DFT results

When Bi2Te2Se (R-3m) is measured, the thermal conductivity is 0.013 W/(cm K) (300 K, lattice part, n-type).
Q: What does Boltzmann equation in r²SCAN+rVV10 give for Bi₂Te₂Se (space group R3̄m) (remark: relaxed again to a volume 8% larger than its try's)?
A: The wave-like tunneling fraction of the lattice thermal conductivity at 300 K from the Boltzmann transport equation with r2SCAN is 5.80 %, the lattice thermal conductivity anisotropy ratio κ_max/κ_min at 300 K (BTE, r2SCAN) is 3.29, the worst-direction phonon thermal conductivity kph at 300 K (Boltzmann transport, r2SCAN) is 0.74 W/(m·K), the average phonon broadening relative to mode frequency at 300 K from the BTE with the r2SCAN functional is 2.99 % and the average lattice thermal conductivity at 300 K from the Boltzmann transport equation with r2SCAN is 1.88 W/(m·K).

Q: What does Boltzmann equation in r²SCAN+rVV10 give for Tl₂Te₃O₇ (space group P1̄) (remark: relaxed again to a volume 11% smaller than its try's)?
A: The wave-like tunneling fraction of the lattice thermal conductivity at 300 K from the Boltzmann transport equation with r2SCAN is 39.58 % and the average phonon broadening relative to mode frequency at 300 K from the BTE with the r2SCAN functional is 4.78 %.

Q: What does Boltzmann equation in r²SCAN give for copper zinc silicon sulfide (space group Pmn2₁)?
A: The wave-like tunneling fraction of the lattice thermal conductivity at 300 K from the Boltzmann transport equation with r2SCAN is 2.09 %, the lattice thermal conductivity anisotropy ratio κ_max/κ_min at 300 K (BTE, r2SCAN) is 1.32, the worst-direction phonon thermal conductivity kph at 300 K (Boltzmann transport, r2SCAN) is 6.52 W/(m·K), the average phonon broadening relative to mode frequency at 300 K from the BTE with the r2SCAN functional is 2.32 % and the Tr(κL)/3 (r2SCAN, T = 300 K) is 7.57 W/(m·K).

Q: What does Boltzmann equation in r²SCAN give for ZrSr₄N₄ (space group P1̄)?
A: The wave-like tunneling fraction of the lattice thermal conductivity at 300 K from the Boltzmann transport equation with r2SCAN is 12.86 %, the lattice thermal conductivity anisotropy ratio κ_max/κ_min at 300 K (BTE, r2SCAN) is 1.22, the worst-direction phonon thermal conductivity kph at 300 K (Boltzmann transport, r2SCAN) is 2.71 W/(m·K), the average phonon broadening relative to mode frequency at 300 K from the BTE with the r2SCAN functional is 3.02 % and the average lattice thermal conductivity at 300 K from the Boltzmann transport equation with r2SCAN is 2.99 W/(m·K).

Q: What does Boltzmann equation in r²SCAN+rVV10 give for Au2SiF8 (space group P-1)?
A: The wave-like tunneling fraction of the lattice thermal conductivity at 300 K from the Boltzmann transport equation with r2SCAN is 6.55 %, the lattice thermal conductivity anisotropy ratio κ_max/κ_min at 300 K (BTE, r2SCAN) is 3.89, the worst-direction phonon thermal conductivity kph at 300 K (Boltzmann transport, r2SCAN) is 1.00 W/(m·K), the average phonon broadening relative to mode frequency at 300 K from the BTE with the r2SCAN functional is 2.45 % and the r²SCAN+rVV10 κl,avg at T = 300 K is 2.84 W/(m·K).

Task: estimate the Boltzmann equation in r²SCAN result for WLa₆O₁₂ (space group R3̄).
Answer: wave-like tunneling fraction of the lattice thermal conductivity at 300 K from the Boltzmann transport equation with r2SCAN 12.13 %, lattice thermal conductivity anisotropy ratio κ_max/κ_min at 300 K (BTE, r2SCAN) 1.23, κ_lat along the lowest-conductivity axis (T = 300 K, r²SCAN) 3.25 W/(m·K), average phonon broadening relative to mode frequency at 300 K from the BTE with the r2SCAN functional 2.78 % and average lattice thermal conductivity at 300 K from the Boltzmann transport equation with r2SCAN 3.50 W/(m·K)

Q: What does Boltzmann equation in r²SCAN give for GaNaK₂P₂ (space group Ibam)?
A: The wave-like tunneling fraction of the lattice thermal conductivity at 300 K from the Boltzmann transport equation with r2SCAN is 6.99 %, the lattice thermal conductivity anisotropy ratio κ_max/κ_min at 300 K (BTE, r2SCAN) is 2.23, the worst-direction phonon thermal conductivity kph at 300 K (Boltzmann transport, r2SCAN) is 1.43 W/(m·K), the average phonon broadening relative to mode frequency at 300 K from the BTE with the r2SCAN functional is 2.14 % and the Tr(κL)/3 (r2SCAN, T = 300 K) is 2.3 W/(m·K).

Task: estimate the Boltzmann equation in r²SCAN result for MgCdSeS (space group P3m1).
Answer: wave-like tunneling fraction of the lattice thermal conductivity at 300 K from the Boltzmann transport equation with r2SCAN 0.68 %, lattice thermal conductivity anisotropy ratio κ_max/κ_min at 300 K (BTE, r2SCAN) 1.39, worst-direction phonon thermal conductivity kph at 300 K (Boltzmann transport, r2SCAN) 7.70 W/(m·K), average phonon broadening relative to mode frequency at 300 K from the BTE with the r2SCAN functional 1.31 % and Tr(κL)/3 (r2SCAN, T = 300 K) 9.7 W/(m·K)

Task: estimate the Boltzmann equation in r²SCAN result for GaInAu₂O₄ (space group P3̄m1).
Answer: wave-like tunneling fraction of the lattice thermal conductivity at 300 K from the Boltzmann transport equation with r2SCAN 1.28 %, lattice thermal conductivity anisotropy ratio κ_max/κ_min at 300 K (BTE, r2SCAN) 1.81, worst-direction phonon thermal conductivity kph at 300 K (Boltzmann transport, r2SCAN) 11.75 W/(m·K), average phonon broadening relative to mode frequency at 300 K from the BTE with the r2SCAN functional 1.99 % and average lattice thermal conductivity at 300 K from the Boltzmann transport equation with r2SCAN 14.91 W/(m·K)

Task: estimate the Boltzmann equation in r²SCAN result for CuLaBaTe₃ (space group Pnma).
Answer: wave-like tunneling fraction of the lattice thermal conductivity at 300 K from the Boltzmann transport equation with r2SCAN 16.78 %, lattice thermal conductivity anisotropy ratio κ_max/κ_min at 300 K (BTE, r2SCAN) 2.21, worst-direction phonon thermal conductivity kph at 300 K (Boltzmann transport, r2SCAN) 0.65 W/(m·K), average phonon broadening relative to mode frequency at 300 K from the BTE with the r2SCAN functional 3.93 % and Tr(κL)/3 (r2SCAN, T = 300 K) 0.964 W/(m·K)

Q: What does Boltzmann equation in r²SCAN give for ZnAlAsS (space group R3m)?
A: The wave-like tunneling fraction of the lattice thermal conductivity at 300 K from the Boltzmann transport equation with r2SCAN is 0.57 %, the lattice thermal conductivity anisotropy ratio κ_max/κ_min at 300 K (BTE, r2SCAN) is 1.00, the worst-direction phonon thermal conductivity kph at 300 K (Boltzmann transport, r2SCAN) is 17.50 W/(m·K), the average phonon broadening relative to mode frequency at 300 K from the BTE with the r2SCAN functional is 0.99 % and the Tr(κL)/3 (r2SCAN, T = 300 K) is 17.5 W/(m·K).

Task: estimate the Boltzmann equation in r²SCAN result for BaSeF (space group C2/m).
Answer: wave-like tunneling fraction of the lattice thermal conductivity at 300 K from the Boltzmann transport equation with r2SCAN 5.35 %, lattice thermal conductivity anisotropy κ_max/κ_min at 300 K (r2SCAN) 1.62, κ_lat along the lowest-conductivity axis (T = 300 K, r²SCAN) 1.60 W/(m·K), mode-averaged phonon linewidth normalized by frequency at 300 K with the r2SCAN meta-GGA 2.7 % and average lattice thermal conductivity at 300 K from the Boltzmann transport equation with r2SCAN 2.19 W/(m·K)

Q: What does Boltzmann equation in r²SCAN give for ZnMg₄Se₅ (space group R3m)?
A: The wave-like tunneling fraction of the lattice thermal conductivity at 300 K from the Boltzmann transport equation with r2SCAN is 0.91 %, the lattice thermal conductivity anisotropy ratio κ_max/κ_min at 300 K (BTE, r2SCAN) is 1.42, the worst-direction phonon thermal conductivity kph at 300 K (Boltzmann transport, r2SCAN) is 10.95 W/(m·K), the average phonon broadening relative to mode frequency at 300 K from the BTE with the r2SCAN functional is 0.76 % and the average lattice thermal conductivity at 300 K from the Boltzmann transport equation with r2SCAN is 14.01 W/(m·K).

Task: estimate the Boltzmann equation in r²SCAN result for In₂PbO₅ (space group Cmcm).
Answer: wave-like tunneling fraction of the lattice thermal conductivity at 300 K from the Boltzmann transport equation with r2SCAN 9.11 %, lattice thermal conductivity anisotropy ratio κ_max/κ_min at 300 K (BTE, r2SCAN) 1.39, average phonon broadening relative to mode frequency at 300 K from the BTE with the r2SCAN functional 4.32 % and average lattice thermal conductivity at 300 K from the Boltzmann transport equation with r2SCAN 3.95 W/(m·K)

As measured, CeO2 (Fm-3m) has a thermal conductivity of 12 W/(m K) (ceramic, 300 K).
Task: estimate the Boltzmann equation in r²SCAN result for ceria (CeO2) (space group Fm-3m).
Answer: wave-like tunneling fraction of the lattice thermal conductivity at 300 K from the Boltzmann transport equation with r2SCAN 3.70 %, lattice thermal conductivity anisotropy ratio κ_max/κ_min at 300 K (BTE, r2SCAN) 1.00, worst-direction phonon thermal conductivity kph at 300 K (Boltzmann transport, r2SCAN) 13.95 W/(m·K), average phonon broadening relative to mode frequency at 300 K from the BTE with the r2SCAN functional 2.23 % and Tr(κL)/3 (r2SCAN, T = 300 K) 13.95 W/(m·K)

Q: What does Boltzmann equation in r²SCAN give for MoLu₂O₆ (space group C2/c)?
A: The wave-like tunneling fraction of the lattice thermal conductivity at 300 K from the Boltzmann transport equation with r2SCAN is 21.45 %, the lattice thermal conductivity anisotropy ratio κ_max/κ_min at 300 K (BTE, r2SCAN) is 1.44, the worst-direction phonon thermal conductivity kph at 300 K (Boltzmann transport, r2SCAN) is 2.21 W/(m·K), the mode-averaged phonon linewidth normalized by frequency at 300 K with the r2SCAN meta-GGA is 2.6 % and the Tr(κL)/3 (r2SCAN, T = 300 K) is 2.6 W/(m·K).